DFT results

ZrO2 in the antipolar Pbca structure, dual-substituted on the cation sublattice with 6.25% La and 6.25% V, zero pressure, one Zr28La2V2O64 SQS; r2SCAN+rVV10; ECN of La 6.9; average first-shell bond length of La 2.386 Å; ECN of Zr 6.7; average first-shell bond length of Zr 2.148 Å; ECN of V 4.5; average first-shell bond length of V 1.853 Å
tetragonal (P42/nmc) ZrO2 with La on 12.5% of the cation sites and W on 6.25% of the cation sites, stress-free, one quasi-random Zr26La4W2O64 cell; r2SCAN+rVV10 (remark: the tetragonal cell is distorted, and is tetragonal only on average); ECN of La 7.6; average first-shell bond length of La 2.420 Å; ECN of Zr 6.4; average first-shell bond length of Zr 2.151 Å; ECN of W 5.1; average first-shell bond length of W 1.877 Å